Simulation summary

r²SCAN predicts that an O atom (bonded to 2 In, 1 Ga and 1 Zn; 2.91 Å from the defect) at an O vacancy (charge 0; the missing O was bonded to 1 In, 1 Ga and 1 Zn; nearest metals Zn at 1.6 Å, Ga at 1.9 Å, In at 1.9 Å, Ga at 2.6 Å and Ga at 3.0 Å) in InGaZnO4 in the amorphous state (remark: not checked against measurements; a learned potential made the glass; with the core hole its sign may differ) has an initial-state oxygen 1s core-electron binding energy minus its mean value in the film without defects of 0.22 eV and an initial-state chemical shift of the O 1s XPS binding energy from the same atom's defect-free value of -0.13 eV.